{"compound": "amorphous InGaZnO4 of low density (4.75 g/cm³)", "system": "O atom (bonded to 2 In and 1 Zn at 1.87 to 2.24 Å), defect-free, quenched sample 8", "method": "r²SCAN with semicore states", "remark": "such values missed their lab check; a learned potential made the glass", "¹⁷O C_Q [MHz]": 4.48}
{"compound": "amorphous In-Ga-Zn oxide (In:Ga:Zn = 1:3:2)", "system": "O atom (bonded to 1 In, 1 Ga and 1 Zn; 3.38 Å from the defect) at an O vacancy (charge +2; the missing O was bonded to 2 In, 1 Ga and 1 Zn; nearest metals Ga at 2.1 Å, In at 2.3 Å, Zn at 2.5 Å, In at 2.7 Å and Ga at 3.6 Å)", "method": "HSE06 on r²SCAN geometries", "remark": "such values missed their lab check; a learned potential made the glass; includes a lasting rearrangement of the glass", "¹⁷O C_Q [MHz]": 5.67}